Q: What does r2SCAN on HSE06 geometries give for Al-site Hf complexed with Al-site Ti in wurtzite AlN (P63mc) (charge 0, spin 1, about C1 symmetry, nucleus: N with 3 Al at 1.88 to 1.90 Å and 1 Hf at 2.09 Å, 4.8 Å from the atom with the most spin)?
A: The e²Qq/h (¹⁴N) is -0.80 MHz and the net unpaired spin inside the atomic Voronoi polyhedron is 0.031 electrons.